Simulation summary

optB88-vdW//rev-vdW-DF2 run on the reaction Mo(CO)4* → Mo(CO)3* + CO* on Mo(321) (remark: this method puts whole depositions too far uphill) finished: energy change of the surface reaction, each species adsorbed on its own = -0.45 eV
DFT-r2SCAN run on InGaZnO4 in the amorphous phase, O atom (bonded to 2 Ga and 1 Zn; 3.50 Å from the defect) at an O vacancy holding two H (charge 0; as two H on metals; the missing O was bonded to 2 Ga and 1 Zn; nearest metals Ga at 1.9 Å, Zn at 2.1 Å, Ga at 2.5 Å, Ga at 3.1 Å and Zn at 3.4 Å) (remark: not checked against measurements; a learned potential made the glass; with the core hole its sign may differ) finished: O 1s binding energy shift in the initial-state approximation, relative to the O mean in the pristine film = -0.01 eV, O 1s BE shift (initial state only, same atom, defective minus pristine) = 0.08 eV